crystal & system & functional & remark & ΔETS (vs. separated reactants) [eV] \\
\hline
bare TiN(100) & reaction MoCp2H2 → MoH2(C5H5)* + C5H5* (MoCp2H2 = bis(cyclopentadienyl)dihydridomolybdenum), 1.16 nm² cell & r2SCAN+rVV10 & this method missed its lab check on barriers; a higher saddle may lie on the way; crowded by its periodic images & -2.08 \\